First-principles data

Within PBEsol ΔSCF on r²SCAN+rVV10 geometries, a surface Cu atom (bonded to 9 Cu, and to B of the adsorbate; 0.1 Å above the adsorbate-free surface's top heavy atom; one of 3 alike) beside reacted BBr3 (split into BBr2 (on Cu) and Br (on Cu)) on bare Cu(111) (coverage 1.14 per nm²) (remark: its lab check passed, but had no case like this; other products may be lower) is found to have a Cu 2p3/2 core-level binding energy relative to EF (calibrated against one experimental peak) of 932.84 eV and a ΔEB(Cu 2p3/2) relative to the substrate line of 0.03 eV.